Simulation summary

According to GGA-PBEsol, TaNb3P4 (space group C2, #5) has a vt (polycrystal) of 3.932 km s⁻¹ and an elastic Debye temperature θD of 521.4 K.
According to GGA-PBEsol, InAlN2 (space group R3m, #160) has a vt (polycrystal) of 3.693 km s⁻¹ and an elastic Debye temperature θD of 524.3 K.
According to GGA-PBEsol, TiInN2 (space group P4/mmm, #123) has a vt (polycrystal) of 3.894 km s⁻¹ and an elastic Debye temperature θD of 579.2 K.
According to PET-OMAD-S (machine-learned potential), Ti3NbC4 (space group Pm-3m, #221) has a vt (polycrystal) of 5.314 km s⁻¹ and an elastic Debye temperature θD of 808.4 K.
At the GGA-PBEsol level, Sc3AlN4 (space group Pm-3m, #221) shows a vt (polycrystal) of 6.302 km s⁻¹ and an elastic Debye temperature θD of 943.1 K.
According to PET-OMAD-S (machine-learned potential), Y2MgB6 (space group R-3m, #166) has a vt (polycrystal) of 5.437 km s⁻¹ and an elastic Debye temperature θD of 796.7 K.
At the GGA-PBEsol level, ZrTi3O8 (space group C222) shows a vt (polycrystal) of 3.431 km s⁻¹ and an elastic Debye temperature θD of 502.9 K.
According to PET-OMAD-S (machine-learned potential), La4P3Te (space group Pm-3m) has a vt (polycrystal) of 1.886 km s⁻¹ and an elastic Debye temperature θD of 207.6 K.
According to GGA-PBEsol, zinc blende cadmium(II) sulfide (space group F-43m, #216) has a vt (polycrystal) of 1.904 km s⁻¹ and an elastic Debye temperature θD of 219.0 K. Experimentally, CdS (P63mc) has a transverse speed of sound of 1.76 km/s and a Debye temperature of 219 K.
According to PET-OMAD-S (machine-learned potential), Ga2SbP (space group P-4m2) has a vt (polycrystal) of 2.606 km s⁻¹ and an elastic Debye temperature θD of 299.1 K.
According to PET-OMAD-S (machine-learned potential), Sc4Sb3P (space group Pm-3m) has a vt (polycrystal) of 2.747 km s⁻¹ and an elastic Debye temperature θD of 320.3 K.
At the PET-OMAD-S (machine-learned potential) level, Pb2MoWO8 (space group I-4, #82) shows a vt (polycrystal) of 1.769 km s⁻¹ and an elastic Debye temperature θD of 241.1 K.
According to GGA-PBE, TaTi2B6 (space group R-3m) has a vt (polycrystal) of 5.866 km s⁻¹ and an elastic Debye temperature θD of 929.6 K.
At the GGA-PBEsol level, Mg4AgPd3Sb4 (space group P-43m, #215) shows a vt (polycrystal) of 2.178 km s⁻¹ and an elastic Debye temperature θD of 263.6 K.
At the GGA-PBEsol level, Li2BrCl (space group P4/mmm, #123) shows a vt (polycrystal) of 2.665 km s⁻¹ and an elastic Debye temperature θD of 334.8 K.
According to GGA-PBEsol, BeZnS2 (space group P-4m2, #115) has a vt (polycrystal) of 3.669 km s⁻¹ and an elastic Debye temperature θD of 476.7 K.
According to PBE+D3(BJ), Al2AsSb (space group P-4m2) has a vt (polycrystal) of 2.901 km s⁻¹ and an elastic Debye temperature θD of 325.1 K.
According to Stillinger-Weber (force field), Hg4TeS3 (space group P-43m, #215) has a vt (polycrystal) of 1.623 km s⁻¹ and an elastic Debye temperature θD of 180.9 K.
At the PET-OMAD-S (machine-learned potential) level, Pd3Rh (space group Pm-3m) shows a vt (polycrystal) of 2.409 km s⁻¹ and an elastic Debye temperature θD of 332.4 K.
According to GGA-PBEsol, AlInP2 (space group P-4m2) has a vt (polycrystal) of 3.205 km s⁻¹ and an elastic Debye temperature θD of 375.6 K.
According to GGA-PBEsol, ZrCo2Si2 (space group Fmmm, #69) has a vt (polycrystal) of 4.195 km s⁻¹ and an elastic Debye temperature θD of 587.6 K.
According to GGA-PBEsol, Ta3NbP4 (space group C2) has a vt (polycrystal) of 3.509 km s⁻¹ and an elastic Debye temperature θD of 465.7 K.
According to GGA-PBE, Sr2SeS (space group P4/mmm, #123) has a vt (polycrystal) of 2.707 km s⁻¹ and an elastic Debye temperature θD of 288.8 K.
At the EAM (force field) level, TaTiAl6 (space group Cmmm, #65) shows a vt (polycrystal) of 2.087 km s⁻¹ and an elastic Debye temperature θD of 274.7 K.